{"compound": "rhombohedral calcium orthovanadate (Ca3V2O8)", "space_group": "R-3m", "method": "DFT (r2SCAN)", "field gradient Vzz (V) [×10²¹ V/m²]": -0.36, "field gradient's asymmetry (V)": 0.00, "quadrupole coupling size (V) [MHz]": 0.449, "highest NQR line (V) [MHz]": 0.096}